We ran rev-vdW-DF2 with HSE06 band edges on Ba on the Li site (Ba_{Li}) in ferroelectric lithium tantalate (using elemental reference phases for the atomic chemical potentials) (remark: not converged with the cell's size; not checked against measurements) and found that its energy of defect formation with the Fermi level at the gap centre is 0.13 eV and its energetically most favorable charge state, Fermi level halfway between VBM and CBM is 1 e.